Computed values

Formula & System & Functional & Remark & Bond-projected interatomic force constant in Cartesian coordinates [eV/Å²] \\
\hline
AlN(10-10), with one NH2 on each top Al and one H on each top N & band of the symmetric C-H stretch of CH3 bonded to C (3 modes per cell) at the reacting site after the step N-H* + Hf(NEtMe)4 → N-Hf(NEtMe)3* + HNEtMe, 0.9 nm² cell & r2SCAN+rVV10 & noisy force constants; the product may have lower forms & 29.6 \\